Simulation summary

| Compound | Symmetry | Case | Theory | Remark | Result |
|---|---|---|---|---|---|
| CH₄ adsorbed on hydroxylated monoclinic ZrO₂(-111), with 2.3 terminal OH, 2.3 bridging OH and 2.3 H₂O per nm² | - | coverage 0.75 × 10¹⁴ cm⁻², molecular state | r2SCAN+rVV10 | not checked against measurements | adsorption energy (negative if bound) -0.25 eV |
| fluorinated (-111) face of monoclinic-phase HfO₂ carrying 18.3 fluorine atoms per square nanometer | - | N atom (bonded to 2 C and Hf; one of 2 alike) of intact adsorbed HfCp(NMe2)3, 0.76 nm⁻² coverage | HSE06 ΔSCF on r2SCAN+rVV10 geometries | not checked against measurements; the surface is metastable, as it has a lower form; a bond of the surface opens | N 1s core-level shift (CLS) vs. N bonded to 2 C and Hf in gas-phase CpHf(NMe2)3, averaged over 3 such atoms 1.38 eV |
| α-cristobalite SiO2(101) with 4.9 single silanols per nm² | - | band of the twist of CH2 bonded to C and O (the higher in wavenumber of 2 such; one mode per cell) at the reacting site after the step O-HfCl3* + glycol → O-HfCl2(OCH2CH2OH)* + HCl (earlier: HfCl4 binds at O-H and loses Cl as HCl), 1.6 nm² cell | r2SCAN+rVV10 | not checked against measurements; the product may have lower forms | IR band intensity per simulation cell (electric field along the surface normal) 3.8 km/mol |
| tetragonal rutile tin(IV) oxide | - | niobium–gallium defect pair (NbSn–GaSn), charge +1, spin 1/2, about Cs symmetry, nucleus: Sn with 6 O at 2.05 to 2.09 Å, 4.72 Å from the atom with the most spin, mean of 2 alike | PBEsol on HSE06 geometries | the isotropic part lacks core polarization | isotropic ¹¹⁹Sn hyperfine coupling constant A_iso 34.2 MHz; anisotropic part (A∥ − a)/2 of the ¹¹⁹Sn hyperfine interaction -0.35 MHz |
| solid Er(iPr-guan)3 | - | molecular solid, space group: P-1, formula units per primitive cell: 2 | rev-vdW-DF2 | - | frequency of the lowest optical mode at the Γ point 27 cm^-1 |
| platinum | Fm-3m | Fe impurity on the (111) surface, surface: vicinal (332) (unreconstructed), step: B (close-packed, triangular microfacet), terrace width: 12.8 Å, line density: 1 Fe/8.3 Å of step, site: substitutional Fe_Pt (top layer, step foot) | GGA-PBEsol | - | atomic magnetic moment of iron 3.3 μ_B |
| amorphous In-Zn-O with In:Zn = 1:2 | - | O atom (of a hydroxyl; neighbours Zn at 2.00 Å (which has 4 O), Zn at 2.03 Å (4 O), Zn at 2.13 Å (4 O); H at 0.970 Å; 0.97 Å from the defect) at interstitial H (charge -1; as a hydroxyl; nearest metals Zn at 2.3 Å, In at 2.4 Å, Zn at 2.5 Å, Zn at 2.6 Å and In at 3.1 Å) | HSE06 ΔSCF on r2SCAN geometries | a learned potential made the glass; it may ionize in a larger cell; metals trap two of the electrons, and in HSE06 such forms are almost never as stable as charge +1; includes a lasting rearrangement of the glass; without the cell's charged background, about 0.2 eV higher per unit of positive charge | O 1s binding energy relative to the average for oxygen in the defect-free film 2.03 eV |
| hexagonal La2O3 | P-3m1 | Cu on La's site, charge +1, spin 1/2, about C1 symmetry, nucleus: La with 7 O at 2.26 to 2.80 Å, 2.75 Å from the atom with the most spin | r2SCAN on HSE06 geometries | a lower, rearranged state exists | net unpaired spin inside the atomic Voronoi polyhedron -0.006 electrons |